First-principles data

At the hybrid DFT (HSE06) level, SrNd2O4 (space group Pnma) (remark: 4f levels left out) shows a calculated least direct gap of 4.75 eV.
According to DFT (r2SCAN), the (111) surface of B20 RuGe (space group P213) (remark: may be polar) has a surface energy of 1.9 J/m2.
At the DFT (r2SCAN) level, orthorhombic LiZr$_2$N$_3$ (space group Immm) shows a binding energy of a hydrogen-like donor of 2.5 meV, an orbital radius of a hydrogen-like donor of 53.6 Å and a static permittivity that screens a point charge of 53.4.
At the r²SCAN+rVV10 level, monoclinic Ga$_{17}$O$_{21}$N$_3$ (space group Cm) shows a net moment of 0.0 μB/atom.
At the B3LYP level, rhombohedral Pt$_7$RhO$_{15}$F (space group R3) shows an energy of formation of -0.5 eV/atom.
At the DFT (r2SCAN) level, monoclinic ScVO$_4$ (space group C2/m) shows an energy of formation of -3.1 eV/atom.
At the r²SCAN+rVV10 level, a neutral Cd vacancy in Hg2Cd5Zn2Te3Se6 (space group C2) shows a change of the net moment by a vacancy of 0.00 μB.
According to r²SCAN+rVV10, TlCl3 (space group R-3c) has a volume of 26 Å³/atom.